Computed values

At the SevenNet-0 (machine-learned potential) level, monoclinic zinc zirconium tin oxide (Zn2ZrSn3O10) in Cm, monoclinic shows a cell volume per atom of 13.8 Å³/atom.
At the MACE-MPA-0 (machine-learned potential) level, CdTa2O6 in C2/m shows a cell volume per atom of 13.9 Å³/atom.
According to hybrid DFT (HSE06), hexagonal cadmium zinc sulfide (Cd2ZnS3) in P63mc, hexagonal has a cell volume per atom of 23.6 Å³/atom.
At the DFT (r2SCAN) level, V2GaC in R3m shows a cell volume per atom of 11.8 Å³/atom.
According to hybrid DFT (HSE06), tetragonal Ba4Na4Se3SF4 in I4mm, tetragonal has a cell volume per atom of 23.9 Å³/atom.
At the SevenNet-0 (machine-learned potential) level, tetragonal intermetallic Au4Al3 in I4/mmm, tetragonal shows a cell volume per atom of 17.1 Å³/atom.
According to DFT (PBEsol), tetragonal MgIn2Po4 in I-42m, tetragonal has a cell volume per atom of 37.0 Å³/atom.
According to MACE-MPA-0 (machine-learned potential), VGeO4 in I41md has a cell volume per atom of 10.1 Å³/atom.